First-principles data

* reaction CuCl* + Si(CH3)3* → Cu* + SiCl(CH3)3* on Cu(111): optB88-vdW//rev-vdW-DF2 (remark: this method puts whole depositions too far uphill) ΔE_rxn (species adsorbed separately) 0.12 eV
* m-ZrO2, sulfur-for-oxygen substitution (SO), charge -1, spin 1/2, on the O site with 3 Zr at a mean 2.09 Å, about C1 symmetry, nucleus: Zr with 7 O at 2.06 to 2.30 Å, 5.63 Å from the atom with the most spin: PBEsol on HSE06 geometries Voronoi spin population of the atom 0.009 electrons
* reaction of H3O⁺(aq) with the CdS model cluster Cd(OH)(H2O)2-SH that hydrolyzes the Cd–S bond, hydrolysis reaction, 3 additional explicit waters, etchant concentration 1 mol/L: PBE0-D3(BJ)/SMD//B3LYP-D4 (remark: this method missed its lab check; the change with temperature is unreliable; the metal has fewer neighbors than in many solids, so may react far more easily than its film; the metal may hold too few waters; ωB97M-V's barriers on metals are below measured ones) per-bond log10 TST rate (rate in s⁻¹) for 1 M etchant at T = 80 °C 4.4, per-bond log10 TST rate (rate in s⁻¹) for 1 M etchant at T = 160 °C 6.0
* α-quartz SiO2(10-10) with 7.6 vicinal silanols per nm², B atom (bonded to 3 Cl, and to O of the surface) of intact adsorbed BCl3, coverage 0.76 per nm²: r2SCAN ΔSCF on r2SCAN+rVV10 geometries (remark: its lab check passed, but had no case like this) B 1s binding energy (referenced to the vacuum level of the adsorbate-free surface, calibrated to one measured line) 198.99 eV
* amorphous La2Si2O7, reaction Si-O + NH3 → Si-NH2 + H-O of one molecule with one Si-O bond, at one 1.61 Å bond picked as typical, with the attacked Si bonded to 4 O, and the leaving O to 1 Si and 2 La at angles of 95° and 139° to the bond: r2SCAN+rVV10 (remark: barely checked against measurements; a learned potential made the glass; other bonds change too; probably about 0.2 eV too low, to judge by coupled cluster on molecules; the search is unsure in glasses with a metal; includes the molecule's move from another atom, where it may react more easily; the attacked bond doesn't fully break) barrier height from the molecule's lowest-energy configuration adjacent to the bond 2.14 eV
* silicon (100) surface in the 2×1 reconstruction with one chlorine atom at each end of every dimer, etch step (*O)2(*SiCl)SiCl + Cl2(g) → (*O)2SiCl2 + *SiCl2 (Cl2 breaking the Si-Si dimer bond; O inserted in two of its back bonds), 1.18 nm² slab model: HSE06-D3(BJ)//r2SCAN+rVV10 (remark: not checked against measurements) E_ads of the reactant (negative if bound) -0.18 eV, energy of the product state with respect to the non-interacting reactants -2.78 eV
* elementary step SiH2Cl2* → SiH2Cl* + Cl* on CoSi(100) (Co/Si termination) precovered with 1.9 ethylcyclopentadienyl (EtCp) per nm², lateral cell area: 1.56 nm²: harmonic transition-state theory on rev-vdW-DF2 (remark: this method missed its lab check on clean surfaces' barriers; the barrier may be too high, as the path starts above the reactants' lowest state) common logarithm of the rate constant of the back reaction in s⁻¹ per site, at 300 °C and unit coverages 5.4, log10 γ (reaction probability per gas-phase collision with the surface, no blocking by the layer, 300 °C) 0.0
* a-Ga-Zn-O (cation ratio Ga:Zn = 5:1), Ga atom (bonded to 5 O at 1.89 to 1.97 Å), melt-quench model no. 3, without defects: r2SCAN (remark: such values missed their lab check; a learned potential made the glass) ⁷¹Ga quadrupole coupling constant (C_Q) 17.5 MHz, electric field gradient asymmetry parameter 0.67
* reaction Ru(MeCp)2* + O* → Ru(MeCp)* + cyclo[C(CH3)(O)CHCHCHCH]* on Ru(0001) precovered with 7.5 O per nm², lateral cell area: 1.59 nm²: harmonic transition-state theory on optB88-vdW//rev-vdW-DF2 (remark: the same calculation in rev-vdW-DF2 missed its lab check on clean surfaces' barriers; only an estimate, as no saddle converged; may be too fast, as any rise to the separated fragments isn't counted) log10 of the site-normalized forward rate constant in s⁻¹ at unit coverages, 200 °C -9.5, log10 of the site-normalized forward rate constant in s⁻¹ at unit coverages, 300 °C -5.6, log10 of the site-normalized forward rate constant in s⁻¹ at unit coverages, 400 °C -2.8
* a-In-Ga-O (cation ratio In:Ga = 3:1), O atom (neighbours In at 2.11 Å (which has 6 O), In at 2.11 Å (6 O), In at 2.18 Å (6 O), In at 2.50 Å (5 O); 2.36 Å from the defect) at interstitial H (charge -1; as H on metal; nearest metals In at 1.8 Å, In at 2.3 Å, Ga at 2.4 Å, Ga at 2.6 Å and Ga at 2.9 Å): r2SCAN (remark: not checked against measurements; a learned potential made the glass; it may ionize in a larger cell; usually not the lowest form at this charge; without the cell's charged background, about 0.2 eV higher per unit of positive charge; with the core hole its sign may differ) initial-state contribution to the O 1s binding energy shift from the average over O atoms in the defect-free film -0.76 eV, initial-state ΔBE(O 1s) vs. the same atom without the defect -0.44 eV
* Sb3 supported on 4H-SiC(0001) with one H bonded to every surface Si atom, no chemical reaction with the support: r2SCAN+rVV10 (remark: this method missed its lab check) energy of the heaped or upright form relative to the flat-lying form 0.05 eV
* the reaction SiH2I2* → SiHI2* + H* on Si-terminated PtSi(011) (axes b < a < c) precovered with 5.1 F per nm², 1.58 nm² cell: harmonic transition-state theory on optB88-vdW//rev-vdW-DF2 (remark: the same calculation in rev-vdW-DF2 missed its lab check on clean surfaces' barriers) common logarithm of the rate constant of the back reaction in s⁻¹ per site, at 300 °C and unit coverages 8.6